1. reaction H₂* + F* → HF* + H* on Ir(111): optB88-vdW//rev-vdW-DF2 (remark: not checked against measurements) reaction energy relative to isolated adsorbed species, without coadsorbate interactions -0.78 eV
2. decomposition of adsorbed Ti(CH₃CH(CH₂)CH₃)Br₃ to adsorbed Ti(CH₃C(CH₂)CH₃)Br₃ and an adsorbed hydrogen atom on the aluminum-terminated (110) surface of Al₃Ti: r2SCAN+rVV10//rev-vdW-DF2 (remark: this method puts whole depositions too far uphill) reaction energy relative to isolated adsorbed species, without coadsorbate interactions 0.46 eV
3. the gas-phase dissociation P(O)H2 → P(O)H + H: ωB97M-V//ωB97X-D3(BJ) (remark: not checked against measurements) BDE at 0 K 1.98 eV
4. wurtzite ZnO [P63mc], F on O's site, charge +1, atom: O with 4 Zn at 1.93 to 1.99 Å, 3.2 Å from the defect: r2SCAN ΔSCF (remark: such values missed their lab check) change in oxygen 1s binding energy from its perfect-crystal value 0.54 eV, O 1s BE shift due to initial-state effects, relative to the perfect lattice 0.53 eV, screening contribution to the O 1s binding-energy shift with respect to the pristine crystal 0.01 eV